InCrHf<sub>2</sub> [P4/mmm], +2.4% uniaxial strain along [100] by HSE06 (remark: doubtful: differences from other cells or methods may come from unequal k-meshes, smearings or other settings) -> lowest q = 0 optical phonon frequency ν<sub>opt</sub> (minus sign if imaginary) 77.28 1/cm
Ba4SSe3 [Cmmm], +2.4% biaxial strain in the (100) plane by r2SCAN-L -> calculated energy band gap 2.24 eV